Calculated properties

Task: estimate the r²SCAN+rVV10 with HSE06 band edges result for the Mg(10-10)/1L-InSe contact (remark: this method failed a lab check: a barrier's change between two contacts, against spectra).
Answer: electron barrier 0.039 eV and hole barrier 2.373 eV

Q: What does r²SCAN+rVV10 with HSE06 band edges give for an Al2O3(100) [C2/m]/CdS(100) [F-43m] junction?
A: The valence offset (film less substrate) is -1.86 eV and the conduction offset (film less substrate) is 2.67 eV.